{"formula": "orthorhombic DyCoSi2", "sg": "Cmcm, no. 63", "xc": "RPBE", "adsorption energy of H by RPBE [eV]": -0.32}
{"formula": "PuReB2", "sg": "Pnma", "case": "(101) surface", "xc": "RPBE", "adsorption energy of H by RPBE [eV]": -0.98}
{"formula": "Cu2GeSe3", "sg": "Cc", "case": "(001) surface", "xc": "RPBE", "adsorption energy of H by RPBE [eV]": 0.04, "adsorption energy of S by RPBE [eV]": 0.44, "adsorption energy of H less that of S by RPBE [eV]": -0.40}
{"formula": "Zr4N3", "sg": "C2/m", "case": "(100) surface, slab: large", "xc": "RPBE", "adsorption energy of H by RPBE [eV]": -1.288}
{"formula": "tetragonal ZrCuSi2", "sg": "P4/nmm, no. 129", "case": "(100) surface plane", "xc": "RPBE", "adsorption energy of H by RPBE [eV]": -0.71, "adsorption energy of N by RPBE [eV]": -1.23, "adsorption energy of H less that of N by RPBE [eV]": 0.52}
{"formula": "L21 Fe2TiAl", "case": "(100) surface plane", "xc": "RPBE", "adsorption energy of H by RPBE [eV]": -0.49, "adsorption energy of CH3 by RPBE [eV]": 0.54, "adsorption energy of H less that of CH3 by RPBE [eV]": -1.04}
{"formula": "monoclinic Pd5Si2", "sg": "C2/c, no. 15", "case": "(111) surface plane", "xc": "RPBE", "adsorption energy of H by RPBE [eV]": -0.17, "adsorption energy of OH by RPBE [eV]": -0.07, "adsorption energy of H less that of OH by RPBE [eV]": -0.09}
{"formula": "L12 LaSn3", "sg": "Pm-3m, no. 221", "case": "(111) surface plane", "xc": "RPBE", "adsorption energy of H by RPBE [eV]": 0.52, "adsorption energy of OH by RPBE [eV]": -0.62, "adsorption energy of H less that of OH by RPBE [eV]": 1.15}
{"formula": "Hf10Ga3Sb3", "sg": "Fmm2", "case": "(001) surface, slab: large", "xc": "RPBE", "adsorption energy of H by RPBE [eV]": -0.96}
{"formula": "SrCdGa3", "sg": "I-4m2", "case": "(112) surface", "xc": "RPBE", "remark": "relaxed again to a volume 9% larger than its try's", "adsorption energy of H by RPBE [eV]": -0.06}
{"formula": "cubic Ca5Pd6Ge6", "sg": "Im-3m, no. 229", "xc": "RPBE", "remark": "−0.62 eV on another face", "adsorption energy of H by RPBE [eV]": -0.062}
{"formula": "hexagonal RbNi2In9", "sg": "P6/mmm, no. 191", "case": "(20-21) surface plane", "xc": "RPBE", "remark": "relaxed again to a volume 12% larger than its try's", "adsorption energy of H by RPBE [eV]": 0.00}
{"formula": "tetragonal Hf4TaN4", "sg": "I4/m, no. 87", "case": "(120) surface plane, slab: large", "xc": "RPBE", "adsorption energy of H by RPBE [eV]": -1.45}
{"formula": "tetragonal Mn2Ga5", "sg": "P4/mbm, no. 127", "case": "(100) surface plane", "xc": "RPBE", "adsorption energy of H by RPBE [eV]": -0.17}
{"formula": "CsCl-type RuSi", "case": "(110) surface plane, slab: large", "xc": "RPBE", "adsorption energy of H by RPBE [eV]": -0.06}
{"formula": "rhombohedral RhPd", "sg": "R-3m, no. 166", "case": "(0001) surface plane", "xc": "RPBE", "adsorption energy of H by RPBE [eV]": -0.221, "adsorption energy of CO by RPBE [eV]": -1.20, "adsorption energy of H less that of CO by RPBE [eV]": 0.98}
{"formula": "tetragonal WPt8", "sg": "I4/mmm, no. 139", "xc": "RPBE", "adsorption energy of H by RPBE [eV]": -0.38}
{"formula": "V2Rh5Ge", "sg": "Pbam", "case": "(201) surface", "xc": "RPBE", "adsorption energy of H by RPBE [eV]": -0.61, "adsorption energy of N by RPBE [eV]": -0.60, "adsorption energy of H less that of N by RPBE [eV]": -0.009}
{"formula": "tetragonal LaNiCuSn2", "sg": "P4/nmm, no. 129", "case": "(112) surface plane", "xc": "RPBE", "adsorption energy of H by RPBE [eV]": -0.454, "adsorption energy of CO by RPBE [eV]": -1.36, "adsorption energy of H less that of CO by RPBE [eV]": 0.91}
{"formula": "tetragonal ordered AlSb0.5As0.5", "sg": "I-42d, no. 122", "xc": "RPBE", "remark": "+0.59 eV on another face", "adsorption energy of H by RPBE [eV]": 0.85}
{"formula": "tetragonal CaZrMn4Si4", "sg": "P4/mmm, no. 123", "case": "(001) surface plane", "xc": "RPBE", "adsorption energy of H by RPBE [eV]": -0.36, "adsorption energy of N by RPBE [eV]": 0.04, "adsorption energy of H less that of N by RPBE [eV]": -0.396}
{"formula": "Ni3In", "sg": "P63/mmc", "case": "(0001) surface", "xc": "RPBE", "adsorption energy of H by RPBE [eV]": -0.66}
{"formula": "orthorhombic HoNiAl4", "sg": "Cmcm, no. 63", "xc": "RPBE", "remark": "−0.55 eV on another face", "adsorption energy of H by RPBE [eV]": -0.15}
{"formula": "cubic Rh2ZnGe", "sg": "Fm-3m, no. 225", "case": "(110) surface plane", "xc": "RPBE", "adsorption energy of H by RPBE [eV]": -0.31, "adsorption energy of S by RPBE [eV]": -1.03, "adsorption energy of H less that of S by RPBE [eV]": 0.71}